* clean monoclinic ZrO2(-111) surface, surface Zr atom (bonded to 7 O; 1.4 Å below the adsorbate-free surface's top heavy atom) beside reacted ClF3 (split into ClF (on O and Zr) and 2 × F (on Zr)), adsorbed at a surface density of 0.75 × 10¹⁴ per cm²: r²SCAN+rVV10 (remark: other products may be lower) Zr-O bond length (min) 2.08 Å, largest bond length d(Zr–O) 2.43 Å